Relaxed structures from a DFT study of interstitial H in amorphous In-W-Zn oxide (In:W:Zn = 3:1:2)

They can include metastable forms and reference structures, such as a clean host or a free molecule. Learned potentials proposed many of the starting structures, and made any amorphous part.

A periodic cell (In30O95W10Zn20), relaxed in r2SCAN:
155
Lattice="12.6643 0 0 0 12.6643 0 0 0 12.6643" pbc="T T T"
O 9.092 0.673 0.174
Zn 5.027 1.053 0.238
O 3.085 1.123 0.267
W 2.151 2.86 0.283
O 10.244 8.685 0.328
O 5.204 9.314 0.254
In 7.91 2.351 0.399
O 5.312 11.797 0.434
In 1.921 12.038 0.446
O 1.762 4.703 0.583
O 8.09 10.064 0.72
In 7.951 5.617 0.835
W 4.798 7.607 0.831
O 9.254 3.963 0.996
O 0.551 10.463 1.231
O 4.298 5.704 1.288
Zn 10.469 12.538 1.316
Zn 12.572 5.037 1.409
In 5.312 3.933 1.567
O 6.094 1.984 1.685
O 1.427 2.408 1.842
O 2.973 7.697 1.839
In 0.976 8.354 1.819
In 6.381 10.582 1.809
W 9.289 8.903 1.867
O 11.616 3.295 1.978
O 8.306 7.374 1.97
O 5.553 7.882 2.461
O 11.754 0.238 2.633
O 6.916 4.985 2.563
O 2.106 12.403 2.554
O 8.747 2.213 2.746
O 12.6 6.579 2.684
O 9.881 10.739 2.672
W 10.074 3.518 2.798
O 10.587 8.259 2.957
In 3.175 5.943 3.082
O 7.429 12.118 3.074
O 10.055 5.282 3.191
O 7.825 9.505 3.204
O 4.902 10.38 3.24
In 0.373 11.27 3.179
O 3.701 3.729 3.27
Zn 3.611 11.663 3.42
In 2.553 1.792 3.469
In 6.733 1.359 3.62
O 1.312 9.429 3.553
In 6.785 6.668 3.674
O 4.385 0.821 3.887
W 8.74 11.122 4.12
W 11.246 6.746 4.231
O 10.63 2.914 4.515
O 4.834 6.055 4.471
In 11.614 0.92 4.618
O 9.539 12.584 4.705
O 0.998 1.764 4.793
O 6.599 3.014 4.836
O 2.138 6.52 4.892
In 5.578 9.432 4.897
Zn 1.408 8.295 5.038
In 4.838 4.046 5.135
O 11.98 5.373 5.15
O 9.68 6.931 5.089
O 12.091 8.087 5.126
O 12.241 11.556 5.058
O 7.173 10.829 5.348
O 2.419 11.492 5.279
O 6.778 7.813 5.377
O 9.536 9.904 5.385
Zn 4.481 0.53 5.793
Zn 1.241 5.106 5.943
O 3.752 8.825 5.93
O 6.441 0.649 5.953
Zn 3.811 6.769 6.047
Zn 8.559 8.324 6.002
In 11.527 10.056 6.185
O 3.147 4.416 6.342
O 4.783 11.116 6.269
In 10.924 3.483 6.565
W 2.908 10.444 6.594
O 11.706 1.407 6.721
O 1.322 9.396 6.82
O 3.288 1.438 6.916
In 1.212 1.858 6.863
In 7.141 2.478 6.884
O 0.33 3.812 7.128
O 5.968 4.328 7.062
W 6.705 11.591 7.084
O 9.224 2.326 7.285
O 8.333 12.152 7.465
O 8.415 7.385 7.692
O 11.2 8.616 7.691
O 4.537 6.533 7.803
O 9.968 4.775 7.891
In 6.701 6.228 7.93
O 0.476 6.301 7.887
O 6.75 9.973 7.86
In 10.134 0.55 8.028
O 11.218 11.371 7.961
O 2.821 11.327 8.133
In 10.319 6.736 8.177
In 4.085 4.303 8.259
O 5.678 12.498 8.367
In 0.45 8.323 8.707
In 3.571 0.739 8.88
O 1.354 0.954 8.865
O 2.107 3.775 8.947
O 7.198 2.305 8.993
W 0.715 4.855 9.053
Zn 10.47 9.92 9.089
Zn 8.806 3.616 9.159
O 4.469 2.55 9.376
O 7.254 4.921 9.547
In 0.147 11.962 9.47
O 2.295 8.305 9.577
O 12.014 3.92 9.705
In 4.226 7.41 9.738
O 6.353 7.587 9.667
Zn 7.131 9.348 9.659
O 11.381 0.907 9.773
O 12.349 9.926 9.935
In 6.94 0.465 9.957
Zn 0.167 2.121 10.013
O 11.294 7.241 10.002
O 8.922 12.538 10.034
O 4.383 5.245 10.261
O 9.063 9.423 10.287
O 4.621 9.562 10.251
O 1.291 5.777 10.498
In 5.934 3.483 10.565
O 4.2 12.351 10.639
Zn 7.132 6.332 10.884
O 6.678 11.012 10.882
O 9.344 3.018 10.964
Zn 9.988 1.172 11.125
Zn 9.815 7.815 11.245
Zn 12.479 6.676 11.508
Zn 2.247 8.765 11.457
W 4.731 10.851 11.477
O 0.692 11.949 11.478
O 6.385 1.589 11.603
O 1.006 2.497 11.66
O 8.884 6.208 11.701
In 8.733 11.125 11.678
Zn 10.194 4.456 11.826
Zn 3.218 5.388 11.887
O 3.611 7.378 11.903
In 12.21 10.178 12.077
O 3.012 10.449 12.18
O 0.57 8.264 12.361
O 10.651 11.411 12.369
O 3.896 3.435 12.545
O 6.703 4.105 12.508
O 11.574 5.444 12.542
O 6.219 6.836 12.651
